DFT results

Formula; Symmetry; Theory; Remark; Energy of formation [eV per atom]
SrTeH6; C2/m; DFT (PBEsol); -; 0.29
Sc5SiSe4; I4/m; hybrid DFT (HSE06); doubtful: it includes the strain energy of another functional's geometry; -1.64
SiGe5C4; Cm; DFT (PBEsol); -; 0.37
HfZrTi2Te6 (hafnium zirconium titanium telluride); Pm; PET-OMat-S (machine-learned potential); -; -0.79
intermetallic IrCo2Al4; Cmmm; hybrid DFT (HSE06); -; -0.56
Ni3Ag6In2; C2/m; hybrid DFT (HSE06); -; 0.10
intermetallic Pd2Bi; Cmc21; MS-B86bl; doubtful: it includes the strain energy of another functional's geometry; -0.23
KRbAsOF5; Imm2; SevenNet-l3i5 (machine-learned potential); -; -2.38
CuO2F2; C2/m; r2SCAN+D3(BJ); -; -1.04
Hf2NiSi2 (hafnium nickel silicide); P4/mbm; DFT (PBEsol); -; -0.83
AgInSe2O8; C2/m; GAM; -; -0.70
intermetallic Rh2In2Sn; P4/mbm; r2SCAN+SOC; doubtful: it includes the strain energy of another functional's geometry; -0.35